Simulation summary

- amorphous SiO2 with 4.1 OH/nm², reaction O-H* + HfCp(NMe2)3 → O-Hf(NMe2)3* + CpH (HfCp(NMe2)3 = (cyclopentadienyl)tris(dimethylamido)hafnium), cell footprint 1.45 nm²: r2SCAN+rVV10 (remark: includes a surface proton's move; one patch of a glass that a learned potential made; the slab has a lower form) final-state (FS) bond length of the new Hf–O bond 2.39 Å
- Mo2N (I41/amd), free-standing 0.64 nm thick (100) film, 3 atomic layers, 300 K, current along [001]: PBEsol on rescaled r2SCAN geometries (remark: not checked against measurements) ballistic conductance per unit width 5.11 G₀/nm, ballistic conductance per unit cross-sectional area 0.625 ×10¹⁵ S/m², ballistic conductance per unit area relative to bulk 0.700, relative conductivity σ/σ_bulk (constant-τ approximation, same τ for both) 0.469
- Ag grown pseudomorphically on Nb(110): PBEsol (remark: the same calculation in r2SCAN+rVV10 missed its lab check on wetting) wetting energy per atom for monolayer 1 (relative to unstrained bulk metal, negative if wetting is favorable) -0.38 eV, ΔEf (ML 2) per atom vs. unstrained bulk metal -0.06 eV, ΔEf (ML 3) per atom vs. unstrained bulk metal 0.06 eV, change in surface energy on adding the first monolayer, relative to the bulk metal -0.80 J m⁻², Eb(1 ML) = (E_slab + N E_atom − EML/slab)/N 3.46 eV, energy of the substrate-capped first monolayer relative to the uncapped overlayer, per film atom 1.12 eV
- rearranged form of hydroxylated hexagonal La2O3(0001), with OH, after replacing 7.5 OH per nm² by Cl, reaction OH(surface) + HCl(g) → Cl(surface) + H2O(g), 1.20 nm² cell: HSE06//r2SCAN+rVV10 (remark: not checked against measurements; a rebuilt layer, which a real surface needn't reach) average ΔE of reaction over the coverage range from zero to the present coverage -0.73 eV, avg. reaction energy, initial coverage 5.0 nm⁻², final coverage as stated -0.34 eV
- O vacancy close to the interface between Al2O3 and 4H-SiC(0001), 0.8 Å into the amorphous Al2O3 from interface 1, the Si face, (0001), of 4H-SiC against Al2O3, at a site bonded to 1 Al + 1 Si: TASK (remark: one site in one model; a metastable level in HSE06; includes a wider rearrangement of the stack; the same calculation in HSE06 missed its lab check) trap energy ET − EV for the +1/0 transition, with EV of 4H-SiC 0.73 eV
- neutral Kr atom interacting with a neutral Mo atom in vacuum, in the lowest electronic state located: scalar-relativistic r2SCAN energy of the next electron configuration found above the lowest at 2 Å separation 0.11 eV, energy of the next electron configuration found above the lowest at 2.2 Å separation 0.49 eV, energy of the next electron configuration found above the lowest at 2.4 Å separation 0.92 eV
- adsorbate-free β-Si3N4(0001), etch step CH3Cl(g) → CH3 (on 1 N) + Cl (on 1 Si) (CH3Cl breaking its C-Cl bond), simulation cell with a 1.50 nm² cross-section parallel to the surface: HSE06-D3(BJ)//r2SCAN+rVV10 (remark: not checked against measurements; the surface is metastable, as it has a lower form) intrinsic activation energy (relative to the adsorbed reactant) 1.04 eV, ETS − E_separated reactants -0.15 eV, reverse activation energy 2.62 eV
- gas-phase dissociation Zn(OMe) → Zn + OCH3: B2GP-PLYP-D3(BJ)//ωB97X-D3(BJ) (remark: not checked against measurements) bond dissociation energy D_0 1.19 eV
- amorphous In-Zn-O with In:Zn = 1:3, Zn atom (with a share of the trapped electrons; neighbours O at 1.94, 2.03 and 2.13 Å; nearest metal Zn at 2.40 Å; 3.83 Å from the defect) at an O vacancy holding one H (charge -1; as H on metal; the missing O was bonded to 2 In and 2 Zn; nearest metals Zn at 1.8 Å, In at 2.0 Å, In at 2.3 Å, Zn at 2.4 Å and Zn at 3.3 Å): LAK on r2SCAN geometries (remark: such values missed their lab check; a learned potential made the glass; it may ionize in a larger cell; metals trap two of the electrons, and in HSE06 such forms are almost never as stable as charge +1) nuclear quadrupole coupling constant C_Q of ⁶⁷Zn 17.2 MHz, quadrupolar asymmetry parameter ηQ 0.33
- gaseous Hf(MeCp)2(OMe), name: methoxobis(methylcyclopentadienyl)hafnium: ωB97X-D3(BJ) vibrational zero-point energy 7.256 eV
- gaseous Mo(CH3O)Cl3: PW6B95-D3(BJ)//ωB97X-D3(BJ) (remark: the singlet is spin-contaminated, so the true gap may be twice this) singlet–triplet gap (ES − ET) 32.7 kJ/mol
- adlayer of TaCp on Si-terminated TaSi2(10-12), 2.04 nm² of surface per periodic cell: rev-vdW-DF2 (remark: a forced packing, past saturation) surface work function at 3.9 adsorbates/nm² 3.58 eV, mean Bader charge per adsorbate at 3.9 per nm² 0.44 e